Calculated properties

| formula | symmetry | functional | remark | onset of direct absorption at 1 per μm [eV] | calculated onset above band gap [eV] | onset of direct absorption at 10 per μm [eV] | direct absorption at 589 nm [per μm] | efficiency of an ideal solar cell 0.5 μm thick by direct absorption [%] |
|---|---|---|---|---|---|---|---|---|
| orthorhombic AgGaP2S6 | Pbca | r²SCAN+rVV10 shifted to the HSE06 gap | - | 3.60 | 0.27 | 3.91 | 0.00 | 0.9 |
| trigonal K3HgNi2F9 | P-3m1 | r²SCAN+U shifted to the HSE06 gap | - | 4.76 | 0.24 | 5.30 | 0.00 | 0.0 |
| Co2FeGeO6 | R3 | r²SCAN+U shifted to the HSE06 gap | - | 3.07 | 0.10 | 3.29 | 0.00 | 3.6 |
| Ca2ScNbO6 | P21/c | r²SCAN shifted to the HSE06 gap | - | 5.00 | 0.09 | 5.17 | 0.00 | 0.0 |
| triclinic C8H9BrN2O4 | P-1 | r²SCAN+rVV10 shifted to the HSE06 gap | - | 3.20 | 0.14 | 4.72 | 0.00 | 1.6 |
| trigonal CsCeMo2O8 | P-3m1 | r²SCAN+U shifted to the HSE06 gap | - | 6.25 | 3.27 | 6.38 | 0.00 | 0.5 |
| tetragonal PbCrF4 | I4/mcm | r²SCAN+U shifted to the HSE06 gap | - | 4.18 | 0.85 | 6.81 | 0.00 | 0.0 |
| triclinic CrSn2F6 | P-1 | r²SCAN+U+rVV10 shifted to the HSE06 gap | - | 3.35 | 0.24 | 5.28 | 0.00 | 1.9 |
| monoclinic C6H4BO2Br | C2/c | r²SCAN+rVV10 shifted to the HSE06 gap | - | 4.76 | 0.22 | 4.96 | 0.00 | 0.0 |
| monoclinic K3HoY2Se6 | C2/m | r²SCAN+rVV10 shifted to the HSE06 gap | 4f levels left out | 3.60 | 0.85 | 3.68 | 0.00 | 0.7 |
| triclinic C5H4N2O3S2 | P-1 | r²SCAN+rVV10 shifted to the HSE06 gap | - | 3.37 | 0.32 | 3.63 | 0.00 | 1.8 |
| triclinic Na2LiP3O9·4H2O | P-1 | r²SCAN shifted to the HSE06 gap | - | 7.82 | 0.71 | 9.04 | 0.00 | 0.0 |
| trigonal CaAgAlF6 | P-31c | r²SCAN shifted to the HSE06 gap | - | 5.89 | 0.76 | 8.47 | 0.00 | 0.0 |
| Rb3Tl3CaCl8 | R-3m | r²SCAN+rVV10 shifted to the HSE06 gap | - | 5.07 | 0.27 | 5.39 | 0.00 | 0.0 |
| tetragonal Gd2TiMoO8 | I-4 | r²SCAN shifted to the HSE06 gap | - | 3.96 | 0.10 | 4.15 | 0.00 | 0.0 |
| monoclinic TiSnO4 | Cm | r²SCAN shifted to the HSE06 gap | - | 4.38 | 0.71 | 4.84 | 0.00 | 0.0 |